Computed values

Formula  Symmetry  System  Method  Result
3C-silicon carbide  #216  missing C atom next to Si-site P, 3C polytype, charge +2, spin 1/2, about C3v symmetry, nucleus: C with 4 Si at 1.84 to 1.91 Å, 4.87 Å from the atom with the most spin, mean of 3 alike  PBEsol on HSE06 geometries  ¹³C Fermi contact term a 6.58 MHz; dipolar ¹³C hyperfine coupling constant T (A∥ = a$_{iso}$ + 2T) 3.27 MHz; net spin within the atom's Voronoi cell 0.031 electrons
cubic diamond (carbon)  -  Ge–vacancy pair, charge -1, spin 1/2, about C2h symmetry, nucleus: C with 3 C at 1.50 to 1.53 Å and 1 Ge at 2.02 Å, with the most spin, mean of 4 alike  HSE06 hybrid DFT  ¹³C Fermi contact term a 82.5 MHz; dipolar ¹³C hyperfine coupling constant T (A∥ = a$_{iso}$ + 2T) 22.1 MHz; net spin within the atom's Voronoi cell 0.191 electrons; s contribution to the site's PAW-sphere spin magnetisation 0.015 electrons; atomic p spin population ρ$_p$ (PAW sphere) 0.121 electrons